Within r²SCAN+rVV10, Sc4Hf9S24(0 0 1) in C2/m, no. 12 (remark: may be polar) is found to have an E_surf of 0.38 J m⁻².